Computed values

PET-OMat-S (machine-learned potential) run on CoZnO₂ [Cm, No. 8] finished: volume = 12.3 Å³ per atom
r2SCAN run on 2H-Ag (remark: without LO-TO splitting) finished: highest zone-center phonon frequency = 165 cm⁻¹
LDA (VWN) run on HgSnS₃ [R3̄, No. 148] finished: calculated band gap = 0.31 eV
PET-OMat-S (machine-learned potential) run on Ta₂CrMoP₄ [P3m1, No. 156] finished: bulk modulus = 194 GPa
SevenNet-l3i5+D3(BJ) (machine-learned potential) run on Na₂H₂OS [Pm, No. 6] (remark: doubtful: it relaxed to a cell whose proportions differ from the given one's by over 8%) finished: formation energy = -1.04 eV per atom
GFN1-xTB (tight binding) run on NbWZrS₆, two-dimensional structure finished: density of states within about 0.2 eV of the Fermi level = 0.606 states/eV per atom
GFN1-xTB (tight binding) run on W2MoVS8 [Pmm2], -1% uniaxial strain along [001] finished: volume = 16.4 Å³ per atom
SCAN run on beta-TaNO [P2₁/c, No. 14] (remark: doubtful: it includes the strain energy of another functional's geometry) finished: formation energy = -2.16 eV per atom